transition-state theory on HSE06-D3(BJ)//r2SCAN+rVV10 with a CCSD(T) cluster correction run on β-Si3N4(0001) with 6.0 NH2 and 6.0 NH per nm², etch step (*N)Si(OH)3 + H2O(g) + H2O(g) → *NH + H2O(g) + Si(OH)4(g) (H2O breaking the last Si-N back bond, with a second H2O as the proton's relay; once the site has reacted with 2 H2O), 1.50 nm² cell (remark: r2SCAN+rVV10 missed its lab check on barriers) finished: log10 of the rate constant of crossing the barrier in s⁻¹ (from the adsorbed state, 25 °C) = -20.2, log10 of the rate constant of crossing the barrier in s⁻¹ (from the adsorbed state, 250 °C) = -6.1, log10 of the rate constant of crossing the barrier in s⁻¹ (from the adsorbed state, 600 °C) = 1.5
r2SCAN run on single Co interstitial in low-density amorphous SiO2, charge 0, mean over cells (remark: not checked against measurements; the glass is a bond-switching model; an electronic state is unsure) finished: barrier to migrate 10 Å from its lowest site = 1.20 eV
r2SCAN+rVV10//rev-vdW-DF2 run on reaction Rh(EtCp)* + O* → Rh* + cyclo[C(CH2CH3)CH(O)CHCHCH]* on Rh(100) (remark: the same calculation in rev-vdW-DF2 missed its lab check; the saddle is only one stage's, and another may be higher; DFT didn't follow the whole path) finished: activation barrier from the separately adsorbed reactants = 1.96 eV
B2GP-PLYP-D3(BJ)//ωB97X-D3(BJ) run on gaseous CoCp(C2Me2)(CO), name: (2-butyne)(carbonyl)(cyclopentadienyl)cobalt (remark: not checked against measurements; spin-contaminated) finished: anion vertical detachment energy (the anion is rearranged) = 1.85 eV